First-principles data

CaAu₆Zn₂ in P6/mmm, hexagonal was studied in r2SCAN, where its quadrupole coupling size (Zn) equals 22.4 MHz and its highest NQR line (Zn) equals 6.73 MHz.
RbRa2IO6 in R-3 was studied in r2SCAN, where its quadrupole coupling size (O) equals 8.21 MHz and its highest NQR line (O) equals 2.46 MHz.